First-principles data

With RPBE at r2SCAN's lattice, we obtain for O_i in GaAs (defect charge -2, local symmetry Td) a mean O–Ga distance over 4 neighbors of the defect O atom in a 64-site cell with one k-point of 2.094 Å.